According to r²SCAN, MgYTl [P-62m] has a formation energy of -0.47 eV/atom.
According to GGA-PBEsol, BaV2O6 [C222, #21] has a formation energy of -2.67 eV/atom. Experiment gives it a formation enthalpy of -2282 kJ/mol (298 K).
At the GGA-PBEsol level, Ta3TiC3Si [Cm, #8] shows a formation energy of -0.49 eV/atom.
At the OFR2 level, V5Rh4Pd [P4/mmm] (remark: doubtful: it includes the strain energy of another functional's geometry) shows a formation energy of -0.34 eV/atom.
At the r2SCAN+D3(BJ) level, Y2STeSe [Cm, #8] shows a formation energy of -2.04 eV/atom.
According to rVV10, a sheet of ZrNbSe4 [P2/m, #10] (1-layer) has a formation energy of -0.90 eV/atom.
According to PET-OMat-S+D3(BJ) (machine-learned potential), InGaSSe [Cm, #8] has a formation energy of -0.55 eV/atom.
According to DFT-LDA, Ga3AlAs2Sb2 [Amm2] (remark: doubtful: it includes the strain energy of another functional's geometry) has a formation energy of -0.21 eV/atom.
According to MACE-MPA-0+D3(BJ) (machine-learned potential), a sheet of BiNO4 [Aem2, #39] (1-layer) has a formation energy of -0.94 eV/atom.
At the DFT-LDA level, CoTe2 [C2/m, #12] shows a formation energy of -0.16 eV/atom. As measured, CoTe2 (Pnnm) has a formation enthalpy of -19.5 kcal/mol, or -0.282 eV/atom (measured at 603-723 K, corrected to 298 K with estimated heat capacity change, emf cell).
According to GGA-PBEsol, Fe2Co3Pd3 [P3m1, #156] has a formation energy of 0.08 eV/atom.
According to TM, HfZrBi [I4mm, #107] (remark: doubtful: it includes the strain energy of another functional's geometry) has a formation energy of -0.31 eV/atom.
According to HSE, Zr2PdH2 [I4/mmm, #139] (remark: doubtful: it includes the strain energy of another functional's geometry) has a formation energy of -0.63 eV/atom.
At the r²SCAN level, ordered PbS0.8Se0.2 [I4/m, #87] shows a formation energy of -0.67 eV/atom.
At the r²SCAN level, VTaNbC3 [I4mm] shows a formation energy of -0.64 eV/atom.
According to rVV10, a sheet of NbFe2Te3 [P2_1/m, #11] (1-layer) has a formation energy of -0.08 eV/atom.
According to HSE, Co3Ru3Ge2Si [P-62m] (remark: doubtful: it relaxed to a cell whose proportions differ from the given one's by over 8%) has a formation energy of -0.36 eV/atom.
According to TPSS, VO2 [Cmcm] (remark: doubtful: it includes the strain energy of another functional's geometry) has a formation energy of -2.30 eV/atom. Experiment gives VO2 (P21/c) a formation enthalpy of -713 kJ/mol, or -2.46 eV/atom (298 K).
At the SevenNet-l3i5 (machine-learned potential) level, Zr2VAuN [P4/mmm] shows a formation energy of -0.84 eV/atom.
At the r2SCAN+rVV10 level, Ti3NiAg2Al15 [Cm, #8] shows a formation energy of -0.11 eV/atom.
According to MACE-MPA-0 (machine-learned potential), Ba2SnSiS6 [C2, #5] has a formation energy of -1.19 eV/atom.
At the HSE level, Li3Hg2In3Se3S5 [P1, #1] shows a formation energy of -0.85 eV/atom.
At the HSE level, Nb2RuAl3 [P63/mmc] shows a formation energy of -0.57 eV/atom.
According to GGA-PBEsol, ScInSi2O7 [Imma, #74] has a formation energy of -2.76 eV/atom.